DFT results

When β-Si3N4 (P63/m) (started as P63) is calculated with vdW-DF2, the energy relative to the P63/m phase is -0.01 meV/atom.
We ran SevenNet-0 (machine-learned potential) on cubic spinel Ge3N4 and found that its energy relative to the P63/m phase is 109.7 meV/atom.